SiO₂/Si(111) interface, Si atom (bonded to 3 O at 1.61 to 1.63 Å and 1 Si at 2.48 Å; 1.2 Å from the defect's centre; 2.1 Å into the amorphous SiO2 from the interface) at an O vacancy (charge 0; 1.0 Å into the amorphous SiO2 from the interface) in a stack by PBEsol ΔSCF on HSE06 geometries (remark: atoms' shifts narrowly missed their lab check; one small model of the interface; the frozen core made Si's shifts 12% too large in test molecules; includes this model's interface dipole) => Si 2p XPS chemical shift from the mean binding energy inside the defect-free silicon 2.63 eV, initial-state part of ΔE_B(Si 2p) w.r.t. the mean E_B of interior sites in the Si with the defect absent 1.42 eV, Si 2p final-state shift, referenced to the mean peak position in the interior of the pristine Si 1.21 eV
nitrided SiO2 on the polar faces of 4H-SiC, Si atom (bonded to 4 O at 1.56 to 1.83 Å; 2.9 Å from the defect's centre; 3.4 Å into the amorphous SiO2 from the interface at the C face (000-1) of 4H-SiC) at an O vacancy (charge +2; 4.3 Å into the amorphous SiO2 from the interface at the C face (000-1) of 4H-SiC) in a stack by HSE06 ΔSCF (remark: atoms' shifts narrowly missed their lab check; one small model of the interface; atoms move off their sites; the frozen core made Si's shifts 12% too large in test molecules; includes this model's interface dipole) => Si 2p core-level shift (CLS) referenced to the average binding energy inside the 4H-SiC with the defect absent 4.89 eV